* LuRhSn (space group P31m), neutral Rh antisite on the Sn site, 27-site supercell: r²SCAN+SOC density of states within about 0.4 eV of the Fermi level 0.537 states/eV per atom